Computed values

- C₃Ca₃Cl₂ (Cmcm): r²SCAN electron density-of-states effective mass 0.89 m₀, electron effective density of states (Nc) at room temperature 2.1e+19 per cm³, ΔE to next CB 0.48 eV, hole effective mass mh* 1.7 m₀, hole density-of-states effective mass 2.3 m₀, hole effective density of states (Nv) at room temperature 8.8e+19 per cm³
- Ag₆Au (R3̄m): r²SCAN atomic volume 17.4 A^3/atom
- HfN₄NbZr₂ (P2/m): r²SCAN average Bader volume per Hf atom 10.7 Å3, average Bader volume per Zr atom 11.2 Å3, average Bader volume per Nb atom 12.1 Å3, average Bader volume per N atom 11.9 Å3
- Y2AgAl8 (P4/mmm): r²SCAN average Bader volume per Y atom 15.7 Å3, average Bader volume per Ag atom 31.1 Å3, average Bader volume per Al atom 18.3 Å3
- CuS₃SrY (P2₁/m): r²SCAN convex hull distance ΔE_hull 22 meV per atom, atomisation energy per atom 5.04 eV atom⁻¹, mass density 4.10 g/cm³
- Li4InF7 (F-43m): r2SCAN shifted to the HSE06 gap energy at which direct absorption first reaches 10 per micrometre 8.75 eV, direct contribution to the absorption coefficient at 589 nm 0.00 per μm, photovoltaic efficiency limit of a 0.5 μm film from direct optical transitions 0.0 %
- AlPd₃Ti₂ (Cmmm): r²SCAN nearest-neighbour Pd–Al distance 2.62 Å, nearest-neighbour Ti–Pd distance 2.63 Å
- Hf₂N₄NiSr (Cmcm): r²SCAN DOS at the Fermi level 0.12 per eV per atom
- Br₆CdNa₂Sn (R3): r2SCAN+rVV10 atomic volume 30.0 A^3/atom
- LaMgNi4 (F-43m): r²SCAN μ_La -0.05 μ_B, μ_Ni 0.24 μ_B
- CMn₂PY (Cmcm): r²SCAN solar energy absorption of an opaque layer 49 %, luminous transmittance of a 10 nm thick film 28 %, bandwidth of hyperbolic dispersion 0.00 eV, interband ε2 averaged over 800–2500 nm 30
- Au₆Ba₂Sn₃ (P6̄2m): r²SCAN optical dielectric constant (real part, 633 nm) -5.4, absorptive part ε2 of the complex permittivity for 633 nm light 13